Calculated properties

With BEEF-vdW, we obtain for CeSeBr (space group P4/nmm) (remark: doubtful: it includes the strain energy of another functional's geometry) a formation energy of -1.82 eV per atom. With SCAN, we obtain for Co4NbMn (space group F-43m) (1/1 superlattice) (remark: doubtful: it includes the strain energy of another functional's geometry) a formation energy of -0.16 eV per atom. Calculations on Fe2Sr2As2N (space group C2/m) with LDA yield a formation energy of -0.91 eV per atom. Calculations on RuMnAs4 (space group P2/m) with PBEsol+DMFT yield a largest lasting moment of a d shell in the paramagnet of 2.156 μB and a largest instantaneous moment of a d shell of 2.683 μB. With r2SCAN, we obtain for ordered Hf0.5Zr0.5O2 (space group P21) (2/2 superlattice) a volume of 11.3 Å³ per atom. With HSE06, we obtain for MgPt2Si2 (space group Cmcm) (remark: doubtful: it includes the strain energy of another functional's geometry) a formation energy of -0.80 eV per atom. With PBEsol, we obtain for NiCoSi2 (space group Pmn21) (2/2 superlattice) a density of states within about 0.4 eV of the Fermi level of 0.421 states/eV per atom. With LDA, we obtain for RhTi2 (space group I4/mmm) a density of states within about 0.4 eV of the Fermi level of 0.677 states/eV per atom. With r2SCAN, we obtain for BiInAsP (space group R3m) (4 + 4 superlattice) a density of states within about 0.4 eV of the Fermi level of 0.379 states/eV per atom. With MACE-MPA-0 (machine-learned potential), we obtain for Cu2Al2Rh (space group P4/m) (1/1 superlattice) (remark: doubtful: it relaxed to a cell whose proportions differ from the given one's by over 8%) a bulk modulus of 153 GPa. With RPA@r²SCAN, we obtain for CaIrO3-type magnesium metasilicate a formation energy of -2.90 eV per atom. Experimentally, MgSiO3 (orthoenstatite, Pbca) has a formation enthalpy of -1546 kJ/mol (298 K). With r²SCAN+rVV10, we obtain for Ni2PtCoIr4 (space group P-4m2) (2/2 superlattice) a formation energy of 0.06 eV per atom. With LDA, we obtain for ordered TiMg0.5Zn0.5Ga (space group P-6m2) (1/1 superlattice) a volume of 15.2 Å³ per atom. With LDA, we obtain for RhV2 (space group C2/m) (remark: doubtful: it includes the strain energy of another functional's geometry) a formation energy of -0.24 eV per atom. Calculations on Sr4SbBiO (space group I4mm) with vdW-DF-cx yield a hole mass (harmonic mean over directions) of 0.232 m_e. Calculations on CrRu3Zn2 (space group P4/mmm) with r2SCAN yield a calculated band gap of 0.00 eV.